First-principles data

Zr3Pb2C2 (R-3m); r²SCAN+rVV10; magnetic moment 0.00 μB/atom